Computed values

According to transition-state theory with Eckart tunneling on ωB97M-V//ωB97X-D3(BJ), the gas-phase reaction of MoO2F2 with (CH3)2NNH2 giving MoO2(CH3N(CH3)NH)F and HF (remark: this method missed its lab check on rates) has a log10 of the high-pressure-limit rate constant (cm³ molecule⁻¹ s⁻¹) at 100 °C of -16.1, a log10 of the high-pressure-limit rate constant (cm³ molecule⁻¹ s⁻¹) at 200 °C of -15.9, a log10 of the high-pressure-limit rate constant (cm³ molecule⁻¹ s⁻¹) at 300 °C of -15.8 and a log10 of the high-pressure-limit rate constant (cm³ molecule⁻¹ s⁻¹) at 400 °C of -15.7.

At the transition-state theory with Eckart tunneling on ωB97M-V//ωB97X-D3(BJ) level, the gas-phase ligand exchange between Hf(N(CH3)2)4 and Si2H6 yielding HfH(N(CH3)2)3 and CH3N(CH3)SiH2SiH3 (remark: not checked against measurements) shows a log10 of the high-pressure-limit rate constant (cm³ molecule⁻¹ s⁻¹) at 100 °C of -18.9, a log10 of the high-pressure-limit rate constant (cm³ molecule⁻¹ s⁻¹) at 200 °C of -18.3, a log10 of the high-pressure-limit rate constant (cm³ molecule⁻¹ s⁻¹) at 300 °C of -17.8 and a log10 of the high-pressure-limit rate constant (cm³ molecule⁻¹ s⁻¹) at 400 °C of -17.4.